First-principles data

amorphous ternary oxide containing gallium and zinc in a mole ratio of 1 to 5, Zn atom (bonded to 5 O; to 4 O without the defect; 2.64 Å from the defect) at interstitial H (charge -1; as a hydroxyl; nearest metals Zn at 2.3 Å, Zn at 2.4 Å, Zn at 2.6 Å, Ga at 2.6 Å and Zn at 2.6 Å) / HSE06 on r²SCAN geometries (remark: such values missed their lab check; a learned potential made the glass; metals trap two of the electrons, and in HSE06 such forms are almost never as stable as charge +1; includes a lasting rearrangement of the glass) / ⁶⁷Zn quadrupole coupling constant (C_Q) 17.3 MHz
amorphous ternary oxide containing indium and zinc in a mole ratio of 1 to 5, Zn atom (neighbours O at 1.94, 2.00 and 2.01 Å; H at 1.74 Å; nearest metal Zn at 2.74 Å; 1.74 Å from the defect) at an O vacancy holding one H (charge +1; as H on metal; the missing O was bonded to 2 In and 1 Zn; nearest metals Zn at 2.0 Å, In at 2.1 Å, In at 2.5 Å, Zn at 2.8 Å and Zn at 3.2 Å) / HSE06 on r²SCAN geometries (remark: such values missed their lab check; a learned potential made the glass) / ⁶⁷Zn quadrupole coupling constant (C_Q) 11.9 MHz / asymmetry parameter η of the electric field gradient tensor 0.76